Simulation summary

Task: estimate the r2SCAN result for RhLa₂ [R3̄m].
Answer: lattice constant a 4.252 Å, lattice parameter c 18.46 Å, volumetric mass density 6.562 g/cc and mean NN distance 2.874 Å